[r2SCAN+rVV10] bare Cu(111), reaction SiH4 → SiH3* + H* (dissociative adsorption), 0.88 nm² cell (remark: not checked against measurements): pre-reaction adsorption energy, negative when bound = -0.60 eV, reaction energy relative to the separated reactants = -1.11 eV
[HSE] O vacancy with one extra N atom near the interface between (001)-oriented bixbyite In₂O₃ and an amorphous Al₂O₃ overlayer, 5.2 Å from interface 1 on the amorphous Al₂O₃ side (remark: one site in one model; a nearby site is lower; a lower state of another sort isn't counted; a lower structure may be missing; the passivant doesn't stay bonded at the defect; includes a wider rearrangement of the stack; not checked against measurements): passivation reaction energy E_r w.r.t. molecular N₂, with the Fermi level midway between the VBM and CBM of In₂O₃ in the bixbyite structure (negative values exothermic) = -1.34 eV, passivation reaction energy (negative if exothermic) from NH3, releasing 3/2 H2 (Fermi level at mid-gap of bixbyite In2O3) = -0.23 eV
[ωB97M-V//ωB97X-D3(BJ)] formation of H⁺ and ZrH₂Cl by cleavage of the rearranged molecular ion ZrH₃Cl⁺ in the gas phase (remark: not checked against measurements; a structure keeps a stray imaginary mode): D(0 K) = 8.20 eV
[harmonic transition-state theory on optB88-vdW//rev-vdW-DF2] dissociation of adsorbed AlHCl into adsorbed AlCl and H on Ru(0001) (remark: the same calculation in rev-vdW-DF2 missed its lab check on barriers): log10 of the reverse rate constant in s⁻¹ at 300 °C, per site at unit coverages = 12.5
[DFT-LDA] 3-layer stack of H-MoTe2 in AbA BcB CaC stacking, registry given bottom first, anions in caps, symmetric dual-gate FET doping, electronic T = 300 K, frozen ions (remark: not checked against measurements): fraction of holes in layer 1 from the bottom at p = 0.3×10¹³ cm⁻² = 0.08, fraction of holes in layer 2 from the bottom at p = 0.3×10¹³ cm⁻² = 0.47, fraction of holes in layer 3 from the bottom at p = 0.3×10¹³ cm⁻² = 0.45, carrier fraction in layer 1 (counted from the bottom) at 0.3×10¹³ cm⁻² electron doping = 0.41, carrier fraction in layer 2 (counted from the bottom) at 0.3×10¹³ cm⁻² electron doping = 0.43, carrier fraction in layer 3 (counted from the bottom) at 0.3×10¹³ cm⁻² electron doping = 0.15
[PBEsol ΔSCF on r2SCAN+rVV10 geometries] amorphous Al2O3 with 7.2 OH per nm², Cl atom (in Cl2Si; bonded to Si; one of 2 alike) of reacted SiCl2 (turned into Cl2HOSi (with OH from the slab, on Al)), coverage 0.90 per nm² (remark: its lab check passed, but had no case like this; one small patch, and a learned potential made the glass; the surface is metastable, as it has a lower form; other products may be lower): Cl 2p3/2 BE (vs. E_vac of the adsorbate-free surface, one-point calibration to experiment) = 204.17 eV
[r2SCAN-D4//rev-vdW-DF2] sublimation Cu2(C10H22N3)2(s) → Cu2(C10H22N3)2(g) (C10H22N3 has SMILES CC(C)N=C([N-]C(C)C)NC(C)C), C2/c phase, molecular solid, 2 formula units in each primitive cell (remark: the same calculation in rev-vdW-DF2 missed its lab check on differences between like compounds): static sublimation energy without vibrational contributions = 132.2 kJ mol⁻¹, latent heat of sublimation at 298 K, estimated by subtracting 2RT from the static energy = 127.2 kJ mol⁻¹, change in D4 dispersion energy on sublimation (static, gas minus crystal) = 97.3 kJ mol⁻¹
[GGA-PBEsol] diffusion of the pair of substitutional As and a vacancy on Si sites along the Σ7 (321)[-111] symmetric tilt grain boundary in diamond-cubic Si, charge state 0 (remark: not checked against measurements): diffusion barrier along [-111] = 2.28 eV, diffusion barrier along [1-45] = 2.28 eV, minimum migration barrier over directions, relative to the bulk value = 1.32 eV, migration barrier in the easiest direction minus the bulk's, plus the segregation energy = -0.81 eV
[HSE06-D3(BJ)//r2SCAN+rVV10] α-cristobalite SiO₂(101) at a single-silanol coverage of 4.9 groups/nm², etch step (*O)3Ge(OH) + HF(g) + H2O(g) → (*O)3GeF + H2O(g) + H2O(g) (HF replacing OH, with H2O as the proton's relay; Ge in place of the reacting Si atom), 1.63 nm² slab model (remark: r2SCAN+rVV10 missed its lab check on barriers; a lower path may exist): activation energy from the adsorbed state = 0.84 eV, E_TS (relative to separated reactants) = -0.42 eV, reverse activation energy relative to the adsorbed products = 0.70 eV, overall barrier height (greatest energy of any state above any preceding one, desorption steps included) = 1.18 eV
[rev-vdW-DF2] sublimation 1/2 Cu2(C10H17N2)2(s) → CuC10H17N2(g) (C10H17N2 has SMILES CC1(C)CC2CC(C)(C)[N-]C2=N1), crystalline molecular solid, Pbca phase, Z = 4 per primitive cell (remark: this method missed its lab check on differences between like compounds; probably too high, as the crystal has no thermal expansion or disorder): molar sublimation entropy Δ_subS_m(298 K, 1 bar) = 234 J/(mol K)
[ωB97M-V//ωB97X-D3(BJ)] gas-phase ion-pair process e⁻ + AlH(OH)₂ → AlH(OH)⁺ + OH⁻ + e⁻ (remark: not checked against measurements): thermochemical onset at 0 K = 10.82 eV
[ωB97M(2)//PBE0-D3(BJ)] the gas-phase reaction AlEt3(NH2Me) → AlEt3 + MeNH2 (remark: this method missed its lab check): bond dissociation enthalpy at 298 K = 113.3 kJ mol⁻¹
[B2GP-PLYP-D3(BJ)//ωB97X-D3(BJ)] process e⁻ + SiF(NH₃) → Si(NH₃)⁻ + F (DEA, gas phase, product anion as loosely associated fragments) (remark: not checked against measurements): thermochemical onset at 0 K = 5.32 eV
[ωB97M-V/SMD//B3LYP-D4 with 12 explicit outer waters] aqueous [MgF(H₂O)₅]⁺ ion, octahedral, S = 0: net IAO charge on the outer-sphere waters = 0.27 e
[rev-vdW-DF2] reaction Ir(CH2CHCHCH2)Cp(g) + 47/2 O3(g) → Ir(s) + 9 CO2(g) + 47/2 O2(g) + 11/2 H2O(g) (remark: this method missed its lab check, putting depositions too far uphill): ΔE_el for the reaction = -81.39 eV, ΔG_rxn (200 °C, each gas at 1 bar) = -90.25 eV, ΔG_rxn (300 °C, each gas at 1 bar) = -92.19 eV, ΔG_rxn (400 °C, each gas at 1 bar) = -94.09 eV
[ωB97M-V//r2SCAN+rVV10 with a CCSD(T) cluster correction] otherwise H-covered 4H-SiC(000-1) with bilayer steps, reaction CH3* + H* → CH2* + H2(g) (elimination from an adsorbed fragment; the group's H leaves with the other site's H, and its C atom bonds to that site) at an atom of a step's edge and a top atom bonded to it (Si-CH3 and C-H), 2.62 nm² cell (remark: not checked against measurements): net reaction energy to the desorbed, separated products = 3.35 eV, pre-desorption reaction energy (to adsorbed products) = 3.27 eV, desorption energy of the gaseous product = 0.08 eV